Formula	Case	Method	Remark	Result
oxidation of the Si–Si bond in the silicon cluster model Si(OH)₃–SiH(SiH₃)₂ by aqueous peracetic acid	3 further explicit waters, etchant at 1 mol/L, multistep oxidation	PBE0-D3(BJ)/SMD//B3LYP-D4	this method missed its lab check; in ωB97M-V/SMD it lies below a neighboring minimum, so is no barrier from that side	relative free energy of the second transition structure (H transfer) at 25 °C, with the sum of the isolated reactants set to zero 47.8 kJ/mol
H₃PO₄-induced splitting of Si(OSiH₃)(OH)₂-OSiH₃ (SiO₂ model cluster) at its Si–O bond under aqueous conditions	no further explicit waters, etchant at 1 mol/L, associative path	PBE0-D3(BJ)/SMD//B3LYP-D4	this method missed its lab check; in ωB97M-V/SMD it lies below a neighboring minimum, so is no barrier from that side	G(TS2) − G(separated reactants) for the Si–O bond-breaking step at 25 °C 62.9 kJ/mol